Ba(ClO₂)₂ (space group C2/m, no. 12) by r2SCAN+rVV10 => static ε_r 6.5
ScTiTc2 (space group Fm-3m) by PBEsol => magnetic moment per atom 0.00 μ_B/atom
SrCu₂Sb₂ (space group P4/nmm, no. 129) by r2SCAN, for the best-conducting or the mean polarisation => ħω_p of the lowest plasmon (most conductive polarisation or polarisation average) 13.47 eV
UMoB₂ (space group Pnma, no. 62) by r2SCAN => mass density 11.43 g/cc, cohesive energy E_c 6.25 eV per atom, D(E_F) 0.681 per eV per atom
O3-NaTiS₂ (space group R-3m, no. 166) by r2SCAN => ω_p,mid/ω_p,max (principal values) 1, imaginary part of the interband dielectric function averaged over 800–2500 nm 5.0, ⟨σ_abs⟩/V over the 700–1350 nm band for a small sphere in H₂O 11.8 μm² per μm³, ⟨σ_abs⟩/V over the 400–700 nm band for a small sphere in H₂O 3.9 μm² per μm³
ZnSe9 (space group C2) by HSE06 => calculated electronic band gap 1.83 eV
KTe3 (space group Cmcm), wavelength: 633, thickness: 10 by PBE, for the best-conducting or the mean polarisation => ħω_p of the lowest plasmon (most conductive polarisation or polarisation average) 4.25 eV
SnPO₃ (space group P2₁/c, no. 14) by r2SCAN => calculated minimum direct band gap 4.30 eV